{"compound": "FrLuSe2", "space_group": "R-3m", "system": "+1.6% biaxial strain in (10-10), no Poisson relaxation", "method": "r2SCAN", "lowest optical phonon at the zone centre (negative if imaginary) [cm⁻¹]": 39.52, "mean electronic relative permittivity": 5.209, "long-wavelength refractive index (mean over directions)": 2.282}
{"compound": "Sc4P3Se", "space_group": "Pm-3m", "method": "r2SCAN+SOC", "density of states within about 0.2 eV of the Fermi level [states/eV per atom]": 0.202}
{"compound": "RhPt2Ge2", "space_group": "P-3m1", "method": "r2SCAN", "volume [Å³/atom]": 16.5}
{"compound": "Ni2AgGe", "space_group": "P4/mmm", "method": "rVV10", "density of states within about 0.2 eV of the Fermi level [states/eV per atom]": 0.689, "mean Fermi velocity [10⁵ m/s]": 3.206}
{"compound": "Sc2Te2Se", "space_group": "Cc", "system": "+3% shear deformation between [010] and [001]", "method": "r2SCAN", "energy relative to the unstrained cell [meV/atom]": 2.899, "shear stress [GPa]": 1.088}
{"compound": "LiHg2TlSe2O2", "space_group": "C2", "method": "HSE06", "volume [Å³/atom]": 20.8}
{"compound": "NaTaOCl4", "space_group": "C2", "method": "BEEF-vdW", "volume [Å³/atom]": 24.9}
{"compound": "Hg2Zn3S2Te3", "space_group": "R3m", "system": "biaxially strained by -0.5% in the (10-10) plane", "method": "PET-OMat-S (machine-learned potential)", "remark": "without LO-TO splitting", "top optical phonon [cm-1]": 302}
{"compound": "ordered ZrS0.25Te1.75", "space_group": "P3m1", "method": "LDA", "remark": "doubtful: it includes the strain energy of another functional's geometry", "energy of formation [eV/atom]": -0.82}
{"compound": "Y2PdGe", "space_group": "Amm2", "method": "PET-OMat-S (machine-learned potential)", "remark": "without LO-TO splitting", "top optical phonon [cm-1]": 187}
{"compound": "Ni4Al3Ge", "space_group": "Im-3m", "method": "PBEsol", "volume [Å³/atom]": 11.8}
{"compound": "K2YO6I", "space_group": "Fm-3m", "system": "+3% biaxial strain in (001), no Poisson relaxation", "method": "rVV10", "lowest optical phonon at the zone centre (negative if imaginary) [cm⁻¹]": 85.13}
{"compound": "CaZn4", "space_group": "I4/mmm", "method": "PBEsol+D3", "density of states within about 0.2 eV of the Fermi level [states/eV per atom]": 0.462}
{"compound": "rhombohedral barium titanate", "method": "r2SCAN", "elastic constant C33 [GPa]": 247.9, "elastic constant C44 [GPa]": 43.35, "Poisson's ratio (Hill average)": 0.292, "longitudinal speed of sound in a polycrystal [km/s]": 5.705, "transverse speed of sound in a polycrystal [km/s]": 3.095, "elastic Debye temperature [K]": 437.3, "observed": "BaTiO3 (P4mm): Poisson's ratio 0.31 (ceramic, density 5.5 g/cm3), longitudinal speed of sound 5.5 km/s, transverse speed of sound 3.16 km/s (ceramic, poled, 90° cut to poling axis)"}
{"compound": "Cd3In", "space_group": "Pm-3m", "method": "HSE06", "volume [Å³/atom]": 23.1}
{"compound": "Cd4Hg2STe5", "space_group": "P3m1", "system": "biaxially strained by -1% in the (0001) plane", "method": "PBEsol", "energy relative to the unstrained cell [meV/atom]": 1.527, "mean in-plane stress, positive in tension [GPa]": -0.755}
{"compound": "CaHe2SnF6", "space_group": "Fm-3m", "method": "r2SCAN", "remark": "without LO-TO splitting", "top optical phonon [cm-1]": 627}
{"compound": "ZrSi2-type hafnium disilicide", "system": "biaxially strained by +0.5% in the (010) plane", "method": "LDA (VWN)", "density of states within about 0.2 eV of the Fermi level [states/eV per atom]": 0.258}
{"compound": "scandium monoselenide", "space_group": "P-6m2", "method": "MS-B86bl", "density of states within about 0.2 eV of the Fermi level [states/eV per atom]": 1.335, "mean Fermi velocity [10⁵ m/s]": 2.415}
{"compound": "Zn2CdHgS3Se", "space_group": "Pm", "system": "-2.4% biaxial strain in the (001) plane", "method": "r2SCAN", "lowest optical phonon at the zone centre (negative if imaginary) [cm⁻¹]": 20.50}
{"compound": "Ti5NbC3N3", "space_group": "P3m1", "method": "PET-MAD-S 1.6 (machine-learned potential)", "shear modulus (Hill average) [GPa]": 169.1, "Young's modulus (Hill average) [GPa]": 418.5, "elastic constant C11 [GPa]": 477.4, "elastic constant C12 [GPa]": 145.8, "elastic constant C13 [GPa]": 169.4, "elastic constant C33 [GPa]": 468.4}
{"compound": "Mg5ZnO6", "space_group": "P4/mmm", "method": "RS-DDH", "theoretical band gap [eV]": 5.75}
{"compound": "rhombohedral indium monoselenide", "system": "uniaxial [1-100] strain of -3%, laterally clamped", "method": "r2SCAN+D3(BJ)", "theoretical smallest direct gap [eV]": 1.059, "observed": "unstrained InSe (rhombohedral, R3m): smallest direct gap 1.35 eV"}
{"compound": "Sc2InN3", "space_group": "P-3m1", "system": "2 GPa", "method": "mBEEF", "theoretical band gap [eV]": 1.55}